DFT results

r²SCAN gives strontium thioaluminate (Cccm, no. 66) a shear modulus G of 25 GPa and a modulus of elasticity of 63 GPa.

r²SCAN predicts that EuTi2Bi2O (P4/mmm, no. 123) has a shear modulus G of 25.4 GPa and a modulus of elasticity of 68 GPa.